| crystal | symmetry | system | functional | remark | result |
|---|---|---|---|---|---|
| LaYTeO6 | P-31c, #163 | - | r2SCAN | - | max. polar LO freq. 709 cm^-1 |
| BaB2O4 | R3c | electrons | r2SCAN with spin–orbit coupling | - | S at carrier concentration 1e+18 cm⁻³ and T = 600 K -502 μV K⁻¹; S at carrier concentration 1e+19 cm⁻³ and T = 600 K -306 μV K⁻¹; S at carrier concentration 1e+20 cm⁻³ and T = 600 K -131 μV K⁻¹ |
| YAlO2S | P4mm, #99 | 300 K | r2SCAN | - | 50% thermal conductivity accumulation frequency at 100 nm grain size 135 cm^-1; 90% thermal conductivity accumulation frequency at 100 nm grain size 398 cm^-1 |
| orthorhombic ErMnO3 | - | 300 K | r2SCAN+U | - | median mean free path of heat-carrying phonons 28 nm; median group velocity of heat-carrying phonons 2.7 km s⁻¹; median τ of heat-carrying phonons 9.9 ps |
| Sr2FeRhO6 | R-3, #148 | 300 K | r2SCAN+U | - | frequency at which the normalised accumulated lattice thermal conductivity reaches 50% 113 cm^-1; frequency at which the normalised accumulated lattice thermal conductivity reaches 90% 354 cm^-1 |
| GaAl2Sb3 | Cc, #9 | 300 K | r2SCAN+rVV10 | - | median mean free path of heat-carrying phonons 1200 nm; median group velocity of heat-carrying phonons 2.5 km s⁻¹; median τ of heat-carrying phonons 490 ps |
| SrZn(CN2)2 | Cmcm, #63 | electrons | r2SCAN with spin–orbit coupling | - | S at carrier concentration 1e+18 cm⁻³ and T = 900 K -649 μV K⁻¹; S at carrier concentration 1e+19 cm⁻³ and T = 900 K -451 μV K⁻¹; S at carrier concentration 1e+20 cm⁻³ and T = 900 K -256 μV K⁻¹; S at carrier concentration 1e+21 cm⁻³ and T = 900 K -93 μV K⁻¹ |
| Sm2Ta2O7Cl2 | C2/m, #12 | 600 K | r2SCAN | - | phonon thermal conductivity 3.1 W m-1 K-1; phonon thermal conductivity of the isotopically pure crystal 3.1 W m-1 K-1; lattice thermal conductivity at a crystallite size of 100 nm 2.6 W m-1 K-1; lattice heat diffusivity 1.1 mm²/s; constant-volume volumetric heat capacity ρc_v 2.69 MJ/(m³ K); heat-capacity-weighted anharmonic linewidth-to-frequency ratio in percent 4.3 |
| MgSb2Te4 | R-3m | - | r2SCAN+rVV10 | - | √⟨u²⟩ per Cartesian component for Mg at 0 K 0.065 Å; √⟨u²⟩ per Cartesian component for Sb at 0 K 0.043 Å; √⟨u²⟩ per Cartesian component for Te at 0 K 0.041 Å |
| ScPSe4 | P-1, #2 | electrons | HSE06 with spin–orbit coupling | - | (PF/τ)_max (300 K) 7.1 ×10¹⁰ W/(m K² s); (PF/τ)_max (600 K) 15 ×10¹⁰ W/(m K² s); (PF/τ)_max (900 K) 21 ×10¹⁰ W/(m K² s) |
| Hf | P6_3/mmc, #194 | - | r2SCAN | - | rms thermal displacement of Hf atoms parallel to c at 298 K 0.079 Å; square root of the mean-square displacement (MSD) of Hf along an axis normal to c at 298 K 0.077 Å |
| InSnVF6 | P1, #1 | - | r2SCAN+U+rVV10 and HSE06 | signs depend on the cell's orientation | piezoelectric coefficient e31 0.06 C m⁻²; piezoelectric coefficient e32 -0.32 C m⁻²; piezoelectric coefficient e33 -0.13 C m⁻²; piezoelectric coefficient e34 0.00 C m⁻²; piezoelectric coefficient e35 0.26 C m⁻²; piezoelectric coefficient e36 0.07 C m⁻² |